Relaxed structures from a DFT study of these cases:
- an As vacancy with added F near the interface of Al2O3 on cation-terminated In0.5Ga0.5As(001)
- an As vacancy near the interface of Al2O3 on cation-terminated In0.5Ga0.5As(001)

They can include metastable forms and reference structures, such as a clean host or a free molecule. Learned potentials proposed many of the starting structures, and made any amorphous part.

A periodic cell (Al58As47FGa28H2In28O98, charge +1, net moment 1 μB), relaxed in HSE06:
262
Lattice="11.849 0 0 0 11.7451 0 0.4268 0.5867 31.418" pbc="T T T"
In 6.521 5.641 0.02
In 0.493 0.121 0.053
Ga 9.101 3.149 0.084
O 7.875 10.598 0.123
Ga 2.666 3.32 0.224
In 11.436 6.636 0.275
In 6.158 0.076 0.456
Ga 2.933 9.189 0.844
Ga 8.981 9.29 0.834
As 4.408 4.746 1.529
As 7.664 1.829 1.669
As 10.28 4.729 1.656
As 7.544 7.479 1.746
As 1.694 1.688 1.823
As 1.552 7.511 1.847
As 10.563 10.8 1.876
As 4.449 10.649 2.008
In 0.072 3.245 3.111
In 5.957 3.294 3.089
Ga 9.048 0.393 3.226
Ga 3.131 6.116 3.175
Ga 8.914 6.099 3.232
In 6.03 8.989 3.275
In 0.105 9.174 3.331
Ga 3.036 0.382 3.383
As 1.714 4.661 4.625
As 7.655 10.571 4.629
As 4.491 1.823 4.726
As 10.347 1.871 4.724
As 7.564 4.656 4.702
As 4.362 7.631 4.726
As 10.318 7.614 4.668
As 1.697 10.631 4.816
In 6.069 0.279 6.134
Ga 3.067 3.249 6.148
In 0.127 6.169 6.075
In 6.017 6.18 6.139
Ga 8.985 9.114 6.129
In 11.924 0.4 6.221
Ga 8.967 3.255 6.199
Ga 3.062 9.148 6.198
As 4.449 4.688 7.611
As 10.373 4.76 7.625
As 1.66 7.673 7.584
As 7.594 7.668 7.611
As 4.443 10.606 7.646
As 10.342 10.585 7.619
As 7.618 1.758 7.657
As 1.695 1.875 7.723
Ga 3.08 6.211 8.933
Ga 3.027 0.289 9.098
Ga 8.998 0.294 9.102
In 6.042 3.258 9.111
Ga 8.979 6.211 9.057
In 5.989 9.093 9.11
In 11.907 9.098 9.085
In 11.953 3.383 9.193
F 1.844 5.061 9.808
As 1.664 10.55 10.549
As 4.438 1.748 10.553
As 10.386 1.77 10.602
As 7.659 4.714 10.555
As 4.397 7.551 10.551
As 10.367 7.585 10.568
As 7.632 10.533 10.566
In 6.062 0.266 12.043
Ga 8.983 3.22 12.042
In 11.919 5.956 11.954
In 6.063 6.15 12.036
Ga 2.99 9.009 11.965
Ga 8.97 9.029 12.038
In 11.927 0.228 12.06
Ga 3.273 2.945 12.304
As 1.629 7.528 13.45
As 4.383 10.483 13.353
As 7.615 1.793 13.502
As 4.445 4.683 13.51
As 10.317 10.476 13.502
As 1.6 1.763 13.559
As 10.341 4.619 13.575
As 7.64 7.584 13.574
Ga 3.076 11.956 14.803
In 5.985 9.139 14.9
Ga 8.989 12.022 14.906
In 5.984 3.172 15.046
Ga 3.02 6.115 14.95
In 11.809 8.926 15.011
Ga 9.004 6.072 15.08
In 11.906 3.239 15.163
As 1.575 10.649 16.212
As 7.452 10.756 16.316
As 4.502 1.453 16.351
As 4.497 7.555 16.367
As 10.363 1.572 16.508
As 7.638 4.546 16.544
As 1.766 4.703 16.517
As 10.389 7.428 16.677
Ga 2.9 9.033 17.423
Ga 8.762 9.102 17.503
Ga 3.074 2.893 17.656
In 6.402 6.443 17.814
In 0.418 0.477 18.026
Ga 8.868 2.806 18.027
O 1.528 7.993 18.168
In 6.097 0.379 18.309
In 0.498 6.189 18.339
O 7.375 8.158 18.385
O 1.616 2.111 18.589
O 7.85 1.483 18.939
O 4.345 3.327 18.951
H 9.639 3.716 19.022
O 2.839 10.011 19.086
O 8.767 10.149 19.117
O 3.383 6.014 19.519
O 4.357 0.698 19.6
Al 1.375 8.983 19.601
O 5.753 10.257 19.669
O 0.737 4.614 19.769
Al 4.586 4.829 19.805
O 6.074 5.826 19.791
Al 7.24 9.289 19.763
O 11.53 9.336 19.848
O 11.662 11.763 19.942
Al 1.171 2.947 20.084
Al 10.209 10.632 20.137
Al 4.062 10.785 20.151
O 11.809 6.946 20.463
Al 4.403 2.24 20.593
Al 8.035 1.47 20.766
O 11.485 2.494 20.823
O 6.3 2.203 20.905
O 2.294 8.313 20.95
Al 3.121 6.804 21.005
O 9.595 0.478 21.117
O 2.625 2.926 21.092
O 7.218 8.2 21.192
Al 0.481 5.504 21.256
Al 11.034 8.332 21.34
O 4.776 4.014 21.384
Al 6.223 6.704 21.364
O 9.613 9.518 21.4
O 8.596 3.09 21.501
Al 11.446 0.84 21.638
O 3.215 10.615 21.792
Al 6.739 3.68 21.918
O 7.372 11.928 21.933
Al 10.322 3.278 21.95
O 2.144 5.653 21.992
O 4.577 6.92 21.984
O 4.337 1.18 22.176
O 10.985 4.902 22.239
O 1.276 0.92 22.386
Al 3.094 4.078 22.444
O 6.958 5.431 22.356
O 9.926 7.381 22.468
Al 8.524 8.541 22.494
O 0.369 9.037 22.523
Al 2.185 9.244 22.468
Al 6.014 1.082 22.628
Al 9.009 11.489 22.814
Al 2.897 12.097 22.823
O 10.894 11.424 23.013
O 11.038 2.307 23.25
O 6.556 2.686 23.363
Al 10.309 6.027 23.498
O 1.633 3.742 23.61
O 2.913 8.095 23.627
O 4.184 4.754 23.698
O 8.582 9.953 23.659
Al 1.069 2.055 23.791
Al 3.836 6.558 23.807
O 7.63 7.682 23.83
Al 11.836 10.214 23.81
O 8.875 1.157 23.959
Al 7.308 5.981 24.042
O 1.823 10.325 24.053
O 8.978 5.174 24.243
O 6.207 0.458 24.389
O 2.825 1.28 24.359
O 11.782 6.356 24.443
Al 7.37 1.77 24.605
Al 1.214 5.106 24.729
O 5.305 6.808 24.74
Al 10.339 1.686 24.914
Al 8.203 8.938 25.093
Al 2.431 8.974 25.087
O 12.116 1.46 25.237
Al 5.062 4.667 25.247
O 6.824 4.785 25.246
O 11.054 9.556 25.236
O 2.66 5.938 25.251
O 6.383 9.548 25.401
O 9.501 7.564 25.548
Al 8.561 4.145 25.719
Al 11.431 7.77 25.703
O 10.264 3.365 25.789
Al 3.719 1.473 25.885
Al 5.423 8.161 25.896
Al 6.109 11.228 25.871
O 4.642 3.042 25.97
O 7.865 2.521 26.064
O 1.275 8.315 26.205
O 3.754 8.763 26.207
O 9.778 0.506 26.288
O 1.059 4.314 26.313
O 4.609 11.826 26.55
O 8.624 9.702 26.686
Al 10.316 10.51 26.694
Al 0.763 1.06 26.842
O 4.554 5.371 26.91
Al 2.641 5.115 27.019
O 2.418 1.496 27.123
Al 11.445 3.676 27.093
O 11.162 6.581 27.057
Al 9.399 6.661 27.056
O 6.595 7.479 27.088
O 12.12 11.187 27.06
O 6.976 12.06 27.221
O 8.742 5.054 27.257
Al 8.488 1.29 27.377
Al 2.626 8.106 27.589
Al 4.873 3.679 27.736
O 11.58 2.082 27.877
O 1.944 6.465 27.982
Al 7.659 8.845 28.029
Al 5.618 6.342 28.129
O 3.121 3.822 28.208
O 10.848 9.466 28.211
Al 12.134 6.219 28.449
O 4.189 7.577 28.399
Al 5.437 12.137 28.356
O 4.931 2.115 28.479
O 8.807 2.683 28.538
O 6.283 4.627 28.477
O 8.888 7.475 28.467
O 6.095 9.713 28.452
Al 0.388 10.428 28.613
Al 8.023 4.233 28.721
O 11.771 4.509 28.686
O 1.984 9.541 28.68
Al 3.101 1.968 28.751
O 9.252 12.073 28.838
O 3.736 11.917 29.141
Al 10.589 1.414 29.23
Al 5.215 8.573 29.424
Al 10.015 8.488 29.454
O 8.467 9.516 29.511
O 11.467 7.2 29.686
Al 3.049 10.487 29.748
O 11.779 11.783 29.72
O 6.186 7.114 29.757
Al 8.078 11.168 29.775
O 6.529 12.047 29.84
O 1.746 2.146 29.923
Al 0.653 3.545 30.014
O 8.322 4.759 30.445
O 10.901 2.692 30.565
O 4.195 9.389 30.577
H 4.162 3.285 30.685
O 1.496 4.655 31.069
O 10.464 8.814 31.182
O 2.166 10.798 31.237

A periodic cell (Al58As47FGa28H2In28O98, charge +1, net moment 1 μB), relaxed in HSE06:
262
Lattice="11.849 0 0 0 11.7451 0 0.4268 0.5867 31.418" pbc="T T T"
In 0.491 0.119 0.048
In 6.52 5.636 0.015
Ga 9.094 3.142 0.08
O 7.867 10.59 0.119
Ga 2.657 3.316 0.216
In 11.432 6.625 0.269
In 6.151 0.068 0.452
Ga 2.93 9.189 0.84
Ga 8.974 9.282 0.827
As 4.397 4.745 1.517
As 7.655 1.822 1.665
As 10.269 4.724 1.653
As 7.539 7.473 1.745
As 1.69 1.682 1.82
As 1.547 7.508 1.837
As 10.556 10.792 1.868
As 4.445 10.646 2.012
In 0.055 3.23 3.101
In 5.934 3.282 3.074
Ga 9.041 0.382 3.218
Ga 3.124 6.114 3.162
Ga 8.905 6.093 3.232
In 6.025 8.982 3.275
In 0.095 9.163 3.321
Ga 3.03 0.381 3.386
As 1.7 4.66 4.606
As 7.65 10.563 4.626
As 4.479 1.826 4.736
As 10.335 1.86 4.717
As 7.537 4.644 4.686
As 4.353 7.619 4.724
As 10.317 7.603 4.671
As 1.683 10.622 4.807
In 6.061 0.269 6.133
Ga 3.027 3.255 6.136
In 0.108 6.131 6.076
In 6.01 6.17 6.141
Ga 8.982 9.105 6.126
In 11.918 0.393 6.217
Ga 8.933 3.24 6.175
Ga 3.059 9.148 6.185
As 4.434 4.659 7.637
As 10.326 4.733 7.597
As 1.631 7.667 7.589
As 7.589 7.66 7.609
As 4.437 10.592 7.64
As 10.338 10.577 7.615
As 7.611 1.745 7.652
As 1.696 1.862 7.719
Ga 3.325 6.449 8.806
Ga 3.072 0.311 9.111
Ga 8.983 0.272 9.106
In 6.033 3.2 9.148
In 11.812 3.248 9.129
Ga 8.96 6.188 9.057
In 6.027 9.128 9.109
In 11.911 9.13 9.113
F 0.717 4.81 10.447
As 10.338 7.607 10.545
As 10.344 1.713 10.628
As 4.421 1.751 10.594
As 7.639 4.709 10.556
As 4.456 7.598 10.604
As 7.63 10.549 10.591
As 1.666 10.588 10.55
In 6.047 0.293 12.049
Ga 2.998 3.237 12.006
Ga 8.965 3.215 12.036
Ga 8.968 9.04 12.043
Ga 2.983 9.059 11.967
In 11.953 0.256 12.12
In 6.068 6.109 12.107
In 11.837 6.107 12.059
As 4.4 10.485 13.366
As 1.671 1.802 13.525
As 7.619 1.793 13.514
As 4.426 4.634 13.498
As 1.672 7.556 13.471
As 10.329 10.471 13.506
As 10.359 4.591 13.566
As 7.661 7.583 13.581
Ga 3.086 11.986 14.784
Ga 3.077 6.095 14.942
In 5.998 9.13 14.909
Ga 9.002 12.02 14.908
In 5.976 3.184 15.039
In 11.83 8.945 15.033
In 11.951 3.196 15.137
Ga 9.03 6.062 15.079
As 1.603 10.662 16.213
As 7.463 10.755 16.316
As 4.513 1.457 16.351
As 4.511 7.552 16.379
As 10.377 1.575 16.504
As 7.657 4.54 16.536
As 1.776 4.704 16.5
As 10.407 7.426 16.676
Ga 2.914 9.036 17.425
Ga 8.774 9.1 17.499
Ga 3.079 2.897 17.649
In 6.428 6.436 17.808
In 0.428 0.477 18.023
Ga 8.883 2.806 18.024
O 1.538 7.995 18.165
In 6.101 0.384 18.304
In 0.524 6.183 18.329
O 7.39 8.156 18.383
O 1.624 2.114 18.586
O 7.857 1.485 18.935
O 4.348 3.329 18.95
H 9.653 3.707 19.027
O 2.846 10.012 19.089
O 8.777 10.149 19.113
O 3.383 6.015 19.518
O 4.363 0.699 19.603
Al 1.381 8.983 19.599
O 5.761 10.258 19.666
O 0.744 4.614 19.768
Al 4.59 4.832 19.8
O 6.078 5.828 19.786
Al 7.248 9.29 19.757
O 11.536 9.337 19.845
O 11.668 11.764 19.939
Al 1.177 2.947 20.08
Al 10.216 10.633 20.133
Al 4.07 10.787 20.15
O 11.82 6.95 20.463
Al 4.407 2.243 20.588
Al 8.042 1.472 20.761
O 11.493 2.495 20.822
O 6.305 2.205 20.903
Al 3.125 6.807 21.004
O 2.3 8.317 20.95
O 9.601 0.48 21.115
O 2.63 2.928 21.091
O 7.224 8.201 21.188
Al 0.488 5.506 21.253
Al 11.041 8.333 21.337
O 4.782 4.018 21.381
Al 6.227 6.706 21.358
O 9.62 9.521 21.399
O 8.602 3.092 21.499
Al 11.452 0.839 21.632
O 3.223 10.619 21.794
Al 10.328 3.279 21.946
Al 6.744 3.683 21.913
O 7.378 11.931 21.93
O 2.15 5.656 21.993
O 4.583 6.922 21.982
O 4.341 1.188 22.175
O 10.991 4.902 22.235
O 1.28 0.921 22.385
Al 3.099 4.079 22.44
O 6.964 5.433 22.351
O 9.93 7.382 22.465
Al 8.528 8.543 22.489
O 0.373 9.04 22.521
Al 2.19 9.247 22.467
Al 6.02 1.087 22.621
Al 9.014 11.49 22.809
Al 2.903 12.104 22.819
O 10.898 11.428 23.013
O 11.042 2.311 23.25
O 6.562 2.69 23.36
Al 10.314 6.027 23.491
O 1.637 3.743 23.608
O 2.917 8.096 23.626
O 4.188 4.755 23.695
O 8.585 9.954 23.656
Al 1.071 2.056 23.787
Al 3.839 6.559 23.801
O 7.632 7.684 23.827
Al 11.84 10.215 23.808
O 8.878 1.157 23.957
Al 7.315 5.982 24.036
O 1.825 10.324 24.056
O 8.983 5.175 24.239
O 6.209 0.461 24.386
O 2.827 1.282 24.357
O 11.785 6.356 24.44
Al 7.374 1.772 24.601
Al 1.217 5.106 24.725
O 5.305 6.807 24.74
Al 10.342 1.686 24.909
Al 8.205 8.939 25.089
Al 2.433 8.973 25.086
O 12.119 1.462 25.235
Al 5.065 4.673 25.244
O 6.828 4.789 25.243
O 2.662 5.938 25.249
O 11.056 9.556 25.234
O 6.384 9.549 25.399
O 9.502 7.565 25.545
Al 8.563 4.145 25.714
Al 11.433 7.77 25.698
O 10.265 3.364 25.788
Al 3.721 1.477 25.881
Al 5.424 8.161 25.892
Al 6.111 11.231 25.866
O 4.644 3.046 25.968
O 7.866 2.521 26.061
O 1.276 8.314 26.205
O 3.756 8.763 26.207
O 9.78 0.506 26.287
O 1.06 4.315 26.31
O 4.612 11.829 26.548
O 8.625 9.702 26.683
Al 10.317 10.51 26.69
Al 0.766 1.06 26.84
O 4.555 5.373 26.91
Al 2.643 5.116 27.015
O 2.42 1.498 27.121
Al 11.447 3.675 27.088
O 11.163 6.58 27.053
Al 9.4 6.66 27.051
O 6.593 7.481 27.087
O 12.123 11.187 27.058
O 6.977 12.059 27.219
O 8.744 5.053 27.254
Al 8.488 1.29 27.372
Al 2.627 8.105 27.587
Al 4.874 3.681 27.732
O 11.582 2.082 27.877
O 1.946 6.464 27.98
Al 7.66 8.844 28.025
Al 5.618 6.343 28.127
O 3.123 3.824 28.208
O 10.849 9.466 28.209
Al 12.136 6.218 28.443
O 4.189 7.578 28.402
Al 5.436 12.139 28.351
O 4.933 2.117 28.477
O 8.809 2.682 28.535
O 6.284 4.628 28.475
O 8.888 7.473 28.463
O 6.098 9.714 28.454
Al 0.389 10.427 28.61
Al 3.102 1.971 28.749
Al 8.024 4.232 28.715
O 11.769 4.508 28.682
O 1.985 9.541 28.679
O 9.249 12.072 28.836
O 3.736 11.92 29.14
Al 10.586 1.413 29.225
Al 10.016 8.485 29.449
Al 5.216 8.574 29.423
O 8.469 9.514 29.508
O 11.468 7.197 29.681
Al 3.051 10.488 29.745
O 11.777 11.782 29.717
O 6.187 7.114 29.756
Al 8.073 11.164 29.769
O 6.526 12.048 29.837
O 1.745 2.147 29.923
Al 0.647 3.543 30.009
O 8.319 4.756 30.442
O 10.897 2.689 30.563
O 4.197 9.392 30.577
H 4.156 3.278 30.685
O 1.486 4.653 31.069
O 10.458 8.803 31.181
O 2.166 10.798 31.234

A periodic cell (Al58As47FGa28H2In28O98), relaxed in HSE06:
262
Lattice="11.849 0 0 0 11.7451 0 0.4268 0.5867 31.418" pbc="T T T"
In 6.502 5.646 0.039
In 0.504 0.105 0.09
Ga 9.079 3.138 0.083
O 7.866 10.59 0.14
Ga 2.67 3.295 0.263
In 11.407 6.643 0.293
In 6.141 0.062 0.477
Ga 2.926 9.171 0.86
Ga 8.962 9.279 0.864
As 4.389 4.739 1.547
As 7.646 1.822 1.681
As 10.27 4.712 1.659
As 7.532 7.466 1.78
As 1.693 1.66 1.867
As 1.53 7.509 1.869
As 10.558 10.779 1.897
As 4.433 10.632 2.034
In 0.06 3.232 3.137
In 5.925 3.277 3.118
Ga 9.04 0.383 3.242
Ga 3.095 6.095 3.205
Ga 8.913 6.078 3.26
In 6.007 8.973 3.314
In 0.096 9.17 3.388
Ga 3.013 0.333 3.452
As 7.646 10.557 4.638
As 10.344 1.85 4.74
As 1.69 4.646 4.663
As 7.545 4.635 4.712
As 10.33 7.58 4.709
As 4.45 1.814 4.768
As 4.325 7.609 4.751
As 1.673 10.592 4.922
In 6.04 0.253 6.147
In 6.003 6.169 6.148
Ga 8.986 9.101 6.141
Ga 3.001 3.217 6.222
Ga 8.959 3.235 6.21
In 0.103 6.115 6.171
In 11.925 0.442 6.314
Ga 3.023 9.05 6.31
As 7.636 1.703 7.64
As 4.481 4.634 7.622
As 7.564 7.677 7.604
As 10.358 10.547 7.633
As 10.331 4.695 7.667
As 4.397 10.602 7.661
As 1.692 7.494 7.769
As 1.59 1.983 7.867
Ga 8.955 6.214 9.039
Ga 2.992 0.333 9.101
Ga 9.008 0.258 9.113
In 6.089 3.199 9.104
Ga 3.298 6.105 9.143
In 6.005 9.141 9.107
In 11.909 9.053 9.126
In 11.91 3.614 9.523
As 4.479 1.719 10.532
As 10.343 1.746 10.578
F 2.825 4.699 10.57
As 7.652 4.706 10.556
As 4.494 7.621 10.621
As 10.332 7.566 10.58
As 7.637 10.534 10.582
As 1.655 10.557 10.551
In 11.914 5.723 11.669
In 6.047 0.253 12.046
In 11.934 0.285 12.049
Ga 8.968 3.19 12.045
Ga 3.27 3.258 11.979
Ga 2.945 8.994 11.978
Ga 8.986 9.039 12.039
In 6.12 6.163 12.085
As 1.548 7.411 13.318
As 4.352 10.482 13.347
As 1.677 1.911 13.386
As 7.597 1.776 13.51
As 10.343 4.644 13.521
As 4.491 4.699 13.517
As 10.341 10.495 13.487
As 7.671 7.619 13.604
Ga 3.047 0.3 14.703
Ga 3.006 6.127 14.879
In 11.826 8.883 14.932
In 5.965 9.152 14.893
Ga 8.999 12.022 14.893
In 5.975 3.166 15.041
In 11.926 3.24 15.059
Ga 9.031 6.068 15.06
As 1.571 10.671 16.127
As 4.48 1.45 16.329
As 4.468 7.562 16.342
As 7.458 10.754 16.306
As 10.377 1.601 16.467
As 7.643 4.548 16.525
As 1.768 4.7 16.468
As 10.408 7.429 16.658
Ga 2.884 9.07 17.38
Ga 8.764 9.088 17.481
Ga 3.065 2.902 17.628
In 6.386 6.443 17.776
In 0.414 0.481 17.971
Ga 8.873 2.816 17.999
O 1.53 8.008 18.143
In 6.096 0.38 18.272
In 0.521 6.184 18.293
O 7.373 8.147 18.365
O 1.616 2.107 18.575
O 7.852 1.489 18.92
O 4.334 3.329 18.94
H 9.646 3.699 19.018
O 2.826 10.03 19.063
O 8.765 10.134 19.105
O 3.37 6.013 19.511
O 4.37 0.698 19.593
Al 1.379 8.986 19.581
Al 7.233 9.279 19.738
O 5.744 10.242 19.659
O 0.733 4.612 19.75
Al 4.579 4.832 19.787
O 6.064 5.833 19.771
O 11.537 9.339 19.845
O 11.654 11.766 19.899
Al 1.171 2.946 20.064
Al 10.208 10.624 20.112
Al 4.059 10.786 20.13
O 11.82 6.954 20.455
Al 4.403 2.245 20.573
Al 8.039 1.473 20.742
O 11.494 2.49 20.828
O 6.302 2.21 20.892
O 2.302 8.326 20.936
Al 3.116 6.808 20.994
O 9.599 0.476 21.098
O 2.621 2.928 21.082
Al 0.481 5.505 21.233
O 7.22 8.197 21.178
Al 6.219 6.703 21.343
Al 11.041 8.332 21.33
O 4.774 4.019 21.371
O 9.618 9.519 21.391
O 8.601 3.088 21.494
Al 11.456 0.821 21.593
O 3.213 10.626 21.782
Al 10.327 3.274 21.948
Al 6.743 3.682 21.903
O 7.378 11.937 21.921
O 2.141 5.655 21.983
O 4.575 6.922 21.974
O 4.338 1.195 22.168
O 10.987 4.904 22.224
O 6.96 5.434 22.341
O 1.271 0.923 22.377
Al 3.092 4.079 22.431
O 9.928 7.381 22.462
Al 8.525 8.541 22.479
O 0.371 9.034 22.519
Al 2.186 9.251 22.458
Al 6.017 1.089 22.611
Al 9.017 11.489 22.794
Al 2.898 12.113 22.808
O 10.903 11.425 22.988
O 11.034 2.336 23.272
O 6.563 2.69 23.35
Al 10.311 6.023 23.484
O 1.633 3.742 23.606
O 2.911 8.097 23.618
O 8.583 9.954 23.646
O 4.181 4.757 23.689
Al 1.05 2.059 23.78
Al 3.832 6.559 23.793
O 7.63 7.684 23.822
Al 11.835 10.215 23.8
O 8.887 1.145 23.953
Al 7.312 5.981 24.029
O 1.818 10.322 24.052
O 8.979 5.174 24.239
O 6.212 0.46 24.379
O 2.822 1.28 24.353
O 11.774 6.352 24.444
Al 7.381 1.768 24.584
Al 1.209 5.102 24.725
O 5.295 6.813 24.734
Al 10.334 1.697 24.923
Al 8.202 8.943 25.082
Al 2.424 8.969 25.081
O 12.113 1.457 25.235
Al 5.055 4.677 25.243
O 6.818 4.794 25.238
O 2.652 5.94 25.244
O 11.051 9.563 25.23
O 6.38 9.554 25.394
O 9.497 7.572 25.55
Al 8.554 4.152 25.723
Al 11.423 7.77 25.701
O 10.261 3.373 25.811
Al 3.717 1.477 25.879
Al 5.418 8.166 25.888
Al 6.114 11.238 25.867
O 7.868 2.521 26.039
O 4.633 3.051 25.967
O 1.267 8.315 26.203
O 3.747 8.76 26.203
O 9.775 0.515 26.301
O 1.055 4.313 26.312
O 4.612 11.833 26.543
O 8.618 9.711 26.675
Al 10.312 10.516 26.689
Al 0.765 1.058 26.838
O 4.54 5.378 26.906
Al 2.634 5.116 27.017
O 2.418 1.496 27.121
Al 11.449 3.675 27.107
O 11.153 6.582 27.063
Al 9.389 6.671 27.059
O 6.58 7.488 27.089
O 12.121 11.186 27.063
O 6.979 12.063 27.226
O 8.716 5.073 27.257
Al 8.481 1.312 27.388
Al 2.623 8.105 27.587
Al 4.86 3.683 27.735
O 11.581 2.075 27.883
O 1.936 6.466 27.979
Al 7.647 8.865 28.023
Al 5.601 6.353 28.132
O 3.112 3.822 28.211
O 10.843 9.468 28.208
O 4.18 7.58 28.408
O 6.075 9.721 28.445
Al 5.439 12.135 28.361
O 4.925 2.115 28.474
O 8.722 2.706 28.524
O 6.252 4.645 28.485
Al 12.127 6.224 28.457
O 8.875 7.491 28.466
Al 0.396 10.412 28.607
Al 7.989 4.257 28.726
O 11.778 4.508 28.699
O 1.989 9.536 28.68
Al 3.097 1.964 28.756
O 9.263 12.106 28.864
O 3.735 11.913 29.142
Al 10.649 1.369 29.255
Al 5.211 8.578 29.428
Al 10.001 8.499 29.455
O 8.461 9.543 29.493
O 11.464 7.21 29.692
O 11.805 11.752 29.735
O 6.183 7.123 29.763
Al 3.051 10.484 29.759
Al 8.086 11.191 29.793
O 1.734 2.128 29.923
O 6.526 12.048 29.852
Al 0.654 3.536 30.031
O 8.306 4.771 30.45
O 10.896 2.679 30.561
O 4.195 9.387 30.588
H 4.146 3.236 30.714
O 1.503 4.626 31.096
O 10.429 8.808 31.187
O 2.168 10.786 31.247
